First-principles data

SrAuIn4 (space group Cmcm) by r2SCAN meta-GGA -> average Bader volume of Sr 20.2 Å³, average Bader volume of Au 27.1 Å³, average Bader volume of In 26.6 Å³
Na2HgGaF8 (space group Cmmm) by r2SCAN meta-GGA -> average Bader volume of Na 7.9 Å³, average Bader volume of Hg 16.9 Å³, average Bader volume of Ga 6.6 Å³, average Bader volume of F 15.5 Å³